First-principles data

Si on Ga's site with added H near the interface of amorphous HfO2 on amorphous InGaZnO4, 2.8 Å into the amorphous InGaZnO4 from interface 1
functional: DFT-HSE06
remark: one site in one model; includes a wider rearrangement of the stack; not checked against measurements
H binding energy relative to interstitial H 5.8 Å into a-InGaZnO₄, positive if bound, E_F at the VBM of a-InGaZnO₄: -0.13 eV
binding energy of H relative to interstitial H at 5.8 Å into the amorphous InGaZnO₄, positive for bound, E_F at the a-InGaZnO₄ midgap: -0.13 eV
binding energy relative to interstitial H 5.8 Å into amorphous InGaZnO₄, bound positive, Fermi level at the amorphous InGaZnO₄ conduction band edge: -0.13 eV